DFT results

## GaAl2P3 (space group C2221), (110) surface, 15.5 Å film
HISS results
ionization potential: 6.27 eV

## tetragonal Cu3Sc3SiSe8 (space group P-4)
r2SCAN results
remark: doubtful
hole mass (harmonic mean over directions): 3.663 m_e

## tetragonal ordered InP0.8As0.2 (space group I-4), (100) surface, 18.7-Å-thick slab
AM05 results
electron affinity: 3.43 eV

## monoclinic strontium metatantalate (SrTa2O6) (space group C2/m), (010) surface, 3.9-Å-thick slab
HSEsol results
ionization potential: 8.20 eV

## ThAu2In, thin (110)-oriented layer, ~12 Å thick
PBEsol results
work function: 4.04 eV

## orthorhombic ZrSnS3Se (space group Pmn21), 2D sheet, 1-layer slab
HSE06+D3 results
remark: doubtful
ionization potential: 6.94 eV

## tetragonal MnFe2Ni (space group P4mm)
HSE06 results
remark: doubtful: it includes the strain energy of another functional's geometry
formation energy: 0.34 eV per atom

## LaY4GaSe4 (space group Cm)
PBEsol results
density: 5.993 g/cm³
mean distance to the nearest neighbour: 2.855 Å
lattice constant a: 12.96 Å
lattice constant b: 5.793 Å
lattice constant c: 9.159 Å
β of the conventional cell: 134.8 °

## zinc tungstate (ZnWO4), thin (001)-oriented layer, thickness ≈ 8 Å, indexed as {101} in the underlying tetragonal cell, Se substituted for the outermost O
PBEsol results
mean distance to the nearest neighbour: 2.001 Å
height between the outermost atoms: 8.642 Å
distance from a replaced site to the nearest atom of the rest of the film: 2.347 Å

## tetragonal ScHfRuCo (space group P4mm)
PBEsol results
remark: doubtful
net magnetic moment: 0.05 μB per atom

## monoclinic ThZr2O6 (space group C2/m)
r2SCAN results
highest zone-centre vibration of the computed cell: 718.8 cm⁻¹

## rhombohedral Ru5Ni2 (space group R-3m), (11-20) surface, 4.0-Å-thick slab
HSE06 results
calculated band gap: 0.00 eV

## hexagonal chromium disilicide, W incorporated on the Cr sublattice (WCr), 1 out of 9
LDA results
calculated widest gap near the Fermi level: 0.234 eV
calculated gap between filled and empty levels: 0.234 eV
expt.: undoped CrSi2 (C40, P6222): band gap 0.35 eV (single crystal)

## In6GaAs7 (space group Cm), Se substituting for As (site 3 of 7), 1 in 21
PBEsol results
remark: doubtful
substitution energy: -0.34 eV

## orthorhombic InGaS3 (space group Cmc21), 2D sheet, thickness of 2 layers
r2SCAN+D3(BJ) results
cleavage energy: 0.29 J/m²

## Ag2HgSnS2Te2 (space group Fmm2), Cd substituting for Ag, 1 in 8
r2SCAN results
lattice constant a: 8.716 Å
lattice constant b: 8.880 Å
lattice constant c: 12.21 Å
mean distance from the doped site to its 4 nearest neighbours: 2.704 Å
change in volume per atom: 1.301 %